First-principles data

interstitial hydrogen in amorphous indium zinc oxide (In:Zn = 2:1), sample #6 (168 atoms), Fermi level at the CBM, relative to ½H2
functional: HSE06 (relaxed in HSE06)
remark: a learned potential made the glass; the activation energy is too high, to judge by measurements; the highest saddle's energy is only estimated
combined formation (lowest) and long-range migration energy, E_f + E_b, in the +1 charge state: -0.16 eV